Formula & Symmetry & System & Theory & E_surf [J m-2] \\
\hline
Zn4Ga2Te5 & I41/amd & (102) surface & r2SCAN+rVV10 & 0.55 \\
Dy₃PbC & Pm3̄m, no. 221 & (210) facet & r2SCAN & 1.36 \\